Calculated properties

transition-state theory on rev-vdW-DF2//r²SCAN+rVV10 predicts that the reaction [C2H3O2]* + WF6 → F* + [C2H3O2]WF5 at a full inhibitor layer of acetic acid (bound by AcOH + OH* → C2H3O2* + H2O; 3.4 per nm²), less one molecule per cell, on amorphous SiO₂ with 4.1×10¹⁴ OH/cm² (1.45 nm² slab cell, gas phase at 10 Pa) (remark: not checked against measurements; an unconfirmed saddle; one patch of a glass that a learned potential made; the slab has a lower form; with estimated vibrations) has a common logarithm of the net per-site reaction rate in s⁻¹ at 250 °C, competition from other reactions ignored of -8.1, a common logarithm of the net per-site reaction rate in s⁻¹ at 400 °C, competition from other reactions ignored of -6.8 and a common logarithm of the net per-site reaction rate in s⁻¹ at 550 °C, competition from other reactions ignored of -5.9. transition-state theory on rev-vdW-DF2//r²SCAN+rVV10 gives the reaction [C2H3O2]* + Ru(chd)(CO)3 → [C2H3O2]Ru(chd)(CO)2* + CO (Ru(chd)(CO)3 = tricarbonyl(1,3-cyclohexadiene)ruthenium) at a full inhibitor layer of acetic acid (bound by AcOH + NH2* → C2H3O2* + NH3; 4.3 per nm²), less one molecule per cell, on NH₂/NH-terminated amorphous Si₃N₄ (4.3 NH₂/nm², 4.3 NH/nm²) (1.16 nm² slab cell, gas phase at 10 Pa) (remark: not checked against measurements; from a constrained structure, not a true saddle; its edge-sharing tetrahedra may be unusually reactive; one patch of a glass that a learned potential made; the separated products may be too high; the slab has a lower form; with estimated vibrations) a common logarithm of the net per-site reaction rate in s⁻¹ at 150 °C, competition from other reactions ignored of -15.7, a common logarithm of the net per-site reaction rate in s⁻¹ at 250 °C, competition from other reactions ignored of -12.7 and a common logarithm of the net per-site reaction rate in s⁻¹ at 350 °C, competition from other reactions ignored of -10.7.